Calculated properties

Calculations on the etch step Cl2(g) → Cl (on a further Si) + Cl (on a further Si), with the surface's Si-Si and Si-Si parted (the first reaction of Cl2 near the Si-Si back bond of (*Si)SiCl3; once the site has reacted with 2 HCl) on Si(111) capped by a monolayer of H, one on each topmost Si (1.15 nm² surface cell) with RPBE//r2SCAN+rVV10 (remark: not checked against measurements) yield an E_ads of the reactant prior to reaction (more negative = stronger binding) of 0.15 eV and an energy of the product relative to the separated reactants of -0.02 eV.